Computed values

* Ru2TaGe (I4/mmm): r²SCAN ⟨q_Bader⟩(Ru) -0.72 e, ⟨q_Bader⟩(Ta) 1.42 e, ⟨q_Bader⟩(Ge) 0.03 e